ordered In0.75Ga0.25P (space group P-43m) was studied in TASK, where its computed E_g,dir^TASK − E_g,fund^TASK equals 0.00 eV.

ScInSe2 (space group R-3m) was studied in TASK, where its computed E_g,dir^TASK − E_g,fund^TASK equals 0.51 eV.

Within TASK, ordered Mg0.25Cd0.25Zn0.5S (space group Pc) is found to have a computed E_g,dir^TASK − E_g,fund^TASK of 0.00 eV.

Within TASK, Li2SnSe3 (space group Cmc21) is found to have a computed E_g,dir^TASK − E_g,fund^TASK of 0.00 eV.

Within TASK, ordered ZnSn0.5Si0.5As2 (space group I-4) is found to have a computed E_g,dir^TASK − E_g,fund^TASK of 0.03 eV.

BaYAgTe3 (space group Cmcm) was studied in TASK, where its computed E_g,dir^TASK − E_g,fund^TASK equals 0.31 eV.

AgHg2InS4 (space group Pmn2_1) was studied in TASK, where its computed E_g,dir^TASK − E_g,fund^TASK equals 0.00 eV.

ordered Cd0.5Zn0.5GeP2 (space group I-4) was studied in TASK, where its computed E_g,dir^TASK − E_g,fund^TASK equals 0.18 eV.

Zn2OS (space group I-42d) was studied in TASK, where its computed E_g,dir^TASK − E_g,fund^TASK equals 0.00 eV.

Within TASK, wurtzite-derived Zn3MoN4 is found to have a computed E_g,dir^TASK − E_g,fund^TASK of 0.31 eV.

Ag2CdSiSe2S2 (space group C2) was studied in TASK, where its computed E_g,dir^TASK − E_g,fund^TASK equals 0.14 eV.

clinohedrite (CaZnSiO4·H2O) was studied in TASK, where its computed E_g,dir^TASK − E_g,fund^TASK equals 0.00 eV.

AgCd2InS4 (space group Cm) was studied in TASK, where its computed E_g,dir^TASK − E_g,fund^TASK equals 0.00 eV.

Within TASK, Ag3AsSe4 (space group Pmn2_1) is found to have a computed E_g,dir^TASK − E_g,fund^TASK of 0.03 eV.

Within TASK, Cu2ZnIn2S5 (space group C222_1) is found to have a computed E_g,dir^TASK − E_g,fund^TASK of 0.00 eV.

defect chalcopyrite CdIn2Te4 was studied in TASK, where its computed E_g,dir^TASK − E_g,fund^TASK equals 0.00 eV.

MgZn4O5 (space group P3m1) was studied in TASK, where its computed E_g,dir^TASK − E_g,fund^TASK equals 0.00 eV.

Within TASK, KSr2TaO5 (space group Immm) is found to have a computed E_g,dir^TASK − E_g,fund^TASK of 0.05 eV.

Within TASK, ordered Mg0.5Zn0.5GeAs2 (space group I-4) is found to have a computed E_g,dir^TASK − E_g,fund^TASK of 0.00 eV.

Within TASK, SrAg2SiS4 (space group I222) is found to have a computed E_g,dir^TASK − E_g,fund^TASK of 0.34 eV.

Within TASK, chalcopyrite CuBS2 is found to have a computed E_g,dir^TASK − E_g,fund^TASK of 0.00 eV.

Within TASK, Cs2LiAlCl6 (space group P-3m1) is found to have a computed E_g,dir^TASK − E_g,fund^TASK of 0.00 eV.

Na3CuO2 (space group P4_2/mnm) was studied in TASK, where its computed E_g,dir^TASK − E_g,fund^TASK equals 0.00 eV.

Within TASK, NbO2F (space group Cc) is found to have a computed E_g,dir^TASK − E_g,fund^TASK of 0.00 eV.

1T-SnSe2 (space group P-3m1) was studied in TASK, where its computed E_g,dir^TASK − E_g,fund^TASK equals 0.55 eV.

beta-HfMo2O8 (space group C2/c) was studied in TASK, where its computed E_g,dir^TASK − E_g,fund^TASK equals 0.07 eV.

Within TASK, Ba3ZnO4 (space group P2_1/m) is found to have a computed E_g,dir^TASK − E_g,fund^TASK of 0.03 eV.

HgCd2Te3 (space group Cc) was studied in TASK, where its computed E_g,dir^TASK − E_g,fund^TASK equals 0.00 eV.

MgGa2SnN4 (space group Pc) was studied in TASK, where its computed E_g,dir^TASK − E_g,fund^TASK equals 0.00 eV.

Within TASK, AgAlSiO4 (space group R3c) is found to have a computed E_g,dir^TASK − E_g,fund^TASK of 0.00 eV.

Within TASK, pyrochlore Nd2Pt2O7 (remark: 4f levels left out) is found to have a computed E_g,dir^TASK − E_g,fund^TASK of 0.39 eV.

Within TASK, ordered MgSnAs1.5P0.5 (space group C2) is found to have a computed E_g,dir^TASK − E_g,fund^TASK of 0.00 eV.